With r2SCAN, we obtain for PdBa4 in P2/m, no. 10 (remark: the magnetic order is undecided) a net magnetic moment of 0.07 μB/atom.

With r2SCAN, we obtain for Zr3O2 in R-3c, no. 167 a volume of 14.4 Å³/atom.